Crystal & System & Theory & Remark & Result \\
\hline
bare TiN(100) & MoCl5 adsorbed on a full inhibitor layer of phenol (bound by phenol → C6H5O* + ½ H2; 5.6 per nm²), 1.78 nm² cell, gas at 10 Pa & transition-state theory on optB88-vdW//r2SCAN+rVV10 & not checked against measurements; its electronic state is in doubt; the adsorbed precursor is ionized, so this holds only at about one per cell; with estimated vibrations & log₁₀ of the equilibrium fractional surface coverage of the undissociated molecule at 400 °C, reactions excluded -4.2 \\
clean (0001) surface of ruthenium & hydridodimethylaluminium adsorbed, lateral cell area 1.01 nm², under 10 Pa of gas & transition-state theory on rev-vdW-DF2//r2SCAN+rVV10 & this method missed its lab check on desorption & log₁₀ of the equilibrium fractional surface coverage of the undissociated molecule at 250 °C, reactions excluded 0.0 \\
amorphous HfO2 with 6.7 OH/nm² & H2O adsorbed on a full inhibitor layer of 1-octanethiol (bound by OctSH + OH* → C8H17S* + H2O; 4.2 per nm²), lateral cell area 1.19 nm², under 10 Pa of gas & transition-state theory on ωB97M-V//r2SCAN+rVV10 & r2SCAN+rVV10 missed its lab check on layers' densities and losses; one patch of a glass that a learned potential made & log₁₀ of the equilibrium fractional surface coverage of the undissociated molecule at 250 °C, reactions excluded -1.7 \\
amorphous SiO2 with 4.1 OH/nm² & tetrakis(dimethylamido)molybdenum adsorbed on a full inhibitor layer of bis(dimethylamino)dimethylsilane (bound by SiMe2(NMe2)2 + H* → SiC4H12N* + C2H7N; 2.1 per nm²), less one molecule per cell,, lateral cell area 1.45 nm², under 10 Pa of gas & transition-state theory on r2SCAN+rVV10 & not checked against measurements; one patch of a glass that a learned potential made; the reference layer relaxed to a lower form; the slab has a lower form; with estimated vibrations & log₁₀ of the equilibrium fractional surface coverage of the undissociated molecule at 250 °C, reactions excluded -8.9 \\
clean (110) surface of tungsten & tetrakis(dimethylamido)hafnium adsorbed on a full inhibitor layer of pentanenitrile (bound by BuCN → C5H8N* + ½ H2; 2.7 per nm²), lateral cell area 1.48 nm², under 10 Pa of gas & transition-state theory on optB88-vdW//r2SCAN+rVV10 & not checked against measurements; with estimated vibrations & log₁₀ of the equilibrium fractional surface coverage of the undissociated molecule at 250 °C, reactions excluded -5.7 \\
Si(110), with one H on each top Si atom & RuO4 adsorbed, 1.25 nm² cell, gas at 10 Pa & transition-state theory on optB88-vdW//r2SCAN+rVV10 & not checked against measurements; a lower, reacted state exists; an electron probably moves on adsorption & log₁₀ of the equilibrium fractional surface coverage of the undissociated molecule at 250 °C, reactions excluded -7.7 \\
a-WO3 with 4.1 OH/nm² (W native oxide model) & MoO2Cl2 adsorbed on a full inhibitor layer of trimethoxy(propyl)silane (bound by Si(nPr)(OMe)3 + H* → SiC5H13O2* + CH4O; 2.0 per nm²), less one molecule per cell,, lateral cell area 1.46 nm², under 10 Pa of gas & transition-state theory on optB88-vdW//r2SCAN+rVV10 & not checked against measurements; one patch of a glass that a learned potential made; with estimated vibrations & log₁₀ of the equilibrium fractional surface coverage of the undissociated molecule at 400 °C, reactions excluded -7.1 \\
clean (111) surface of copper & tetrakis(dimethylamido)hafnium adsorbed on a full inhibitor layer of butanoic acid (bound by nPrCOOH → C4H7O2* + ½ H2; 6.1 per nm²), lateral cell area 1.48 nm², under 10 Pa of gas & transition-state theory on optB88-vdW//r2SCAN+rVV10 & not checked against measurements; with estimated vibrations & log₁₀ of the equilibrium fractional surface coverage of the undissociated molecule at 250 °C, reactions excluded -8.5 \\
amorphous Al2O3 with 7.2 OH/nm² & WF6 adsorbed on a full inhibitor layer of (dimethylamino)trimethylsilane (bound by SiMe3(NMe2) + H* → SiC3H9* + C2H7N; 2.7 per nm²), lateral cell area 1.11 nm², under 10 Pa of gas & transition-state theory on r2SCAN+rVV10 & not checked against measurements; one patch of a glass that a learned potential made; the slab has a lower form; with estimated vibrations & log₁₀ of the equilibrium fractional surface coverage of the undissociated molecule at 400 °C, reactions excluded -9.1 \\
amorphous MoO3 with 4.1 OH per nm² (a model of molybdenum's native oxide) & MoCl5 adsorbed on a full inhibitor layer of butylphosphonic acid (bound by BuPO3H2 + OH* → PC4H10O3* + H2O; 3.4 per nm²), less one molecule per cell,, 1.46 nm² cell, gas at 10 Pa & transition-state theory on HSE06-D3(BJ)//r2SCAN+rVV10 & not checked against measurements; one patch of a glass that a learned potential made; the reference layer relaxed to a lower form; with estimated vibrations & log₁₀ of the equilibrium fractional surface coverage of the undissociated molecule at 400 °C, reactions excluded -5.6 \\
clean (0001) surface of cobalt & tetrakis(dimethylamido)hafnium adsorbed on a full inhibitor layer of butanal (bound by butanal → C4H7O* + ½ H2; 6.1 per nm²), lateral cell area 1.47 nm², under 10 Pa of gas & transition-state theory on optB88-vdW//r2SCAN+rVV10 & not checked against measurements; with estimated vibrations & log₁₀ of the equilibrium fractional surface coverage of the undissociated molecule at 250 °C, reactions excluded -8.6 \\
β-Si3N4(0001) with Cl and NH coverages of 6.0 and 6.0 nm⁻² & MoCl5 adsorbed, lateral cell area 1.50 nm², under 10 Pa of gas & transition-state theory on r2SCAN+rVV10 & not checked against measurements & log₁₀ of the equilibrium fractional surface coverage of the undissociated molecule at 250 °C, reactions excluded -9.8 \\